Simulation summary

Li2OsNbO6 [Pc, monoclinic]
functional: DFT (r2SCAN)
mass per unit volume: 6.41 g/cm3
energy relative to competing phases: 15 meV atom⁻¹
atomization energy per atom: 5.62 eV atom⁻¹

dipotassium hexafluororhenate (K2ReF6) [P-3m1, trigonal]
functional: r²SCAN+rVV10
mass per unit volume: 4.84 g/cm3
energy relative to competing phases: -54 meV atom⁻¹
atomization energy per atom: 4.49 eV atom⁻¹

Si2P3H5 [R3, rhombohedral]
functional: DFT (r2SCAN)
mass per unit volume: 1.31 g/cm3
atomization energy per atom: 3.16 eV atom⁻¹

silver tetrafluoroaurate (AgAuF4) [I4/mcm, tetragonal]
functional: DFT (r2SCAN)
mass per unit volume: 7.17 g/cm3
energy relative to competing phases: -87 meV atom⁻¹
atomization energy per atom: 2.93 eV atom⁻¹

CrIrSi [Pnma, orthorhombic]
functional: DFT (r2SCAN)
mass per unit volume: 10.72 g/cm3
energy relative to competing phases: -153 meV atom⁻¹
atomization energy per atom: 5.73 eV atom⁻¹
electronic DOS g(EF): 0.04 per eV per atom

TmScS3 [Pnma]
functional: DFT (PBE)
mass per unit volume: 4.90 g/cm3
energy relative to competing phases: 29 meV atom⁻¹

LuNi2Si [P63/mmc, hexagonal]
functional: DFT (r2SCAN)
mass per unit volume: 9.02 g/cm3
energy relative to competing phases: 21 meV atom⁻¹
atomization energy per atom: 5.30 eV atom⁻¹
electronic DOS g(EF): 0.51 per eV per atom

Ca5Mn2O8 [Immm, orthorhombic]
functional: DFT (r2SCAN)
mass per unit volume: 3.65 g/cm3
energy relative to competing phases: 67 meV atom⁻¹
atomization energy per atom: 5.45 eV atom⁻¹

Cs2MnVF6 [P-6m2, hexagonal]
functional: r²SCAN+U
mass per unit volume: 4.72 g/cm3
energy relative to competing phases: 3 meV atom⁻¹

GeAsTe [R3m, rhombohedral]
functional: r²SCAN+D4
mass per unit volume: 5.88 g/cm3
energy relative to competing phases: 38 meV atom⁻¹
electronic DOS g(EF): 0.08 per eV per atom

TaNb4OsSi2 [I4/mcm, tetragonal]
functional: DFT (PBE)
mass per unit volume: 9.94 g/cm3
atomization energy per atom: 7.09 eV atom⁻¹
electronic DOS g(EF): 0.78 per eV per atom

GdMoC2 [Pnma, orthorhombic]
functional: DFT (LDA)
mass per unit volume: 9.13 g/cm3
electronic DOS g(EF): 0.36 per eV per atom

GeH4 [I4/mmm]
functional: r²SCAN+D4
mass per unit volume: 2.78 g/cm3
energy relative to competing phases: 374 meV atom⁻¹

LiTa3B6 [Amm2]
functional: DFT (PBE)
mass per unit volume: 10.34 g/cm3
atomization energy per atom: 6.92 eV atom⁻¹
electronic DOS g(EF): 0.52 per eV per atom

LiIr2B [P63/mmc, hexagonal]
functional: DFT (r2SCAN)
mass per unit volume: 13.67 g/cm3
energy relative to competing phases: 201 meV atom⁻¹
atomization energy per atom: 5.73 eV atom⁻¹
electronic DOS g(EF): 0.27 per eV per atom

nickel monoboride (NiB) [Pnma, orthorhombic]
functional: DFT (r2SCAN)
mass per unit volume: 7.29 g/cm3
energy relative to competing phases: 10 meV atom⁻¹
atomization energy per atom: 5.66 eV atom⁻¹
electronic DOS g(EF): 0.36 per eV per atom
experiment: NiB (CrB type, Cmcm): density = 7.13 g/cm³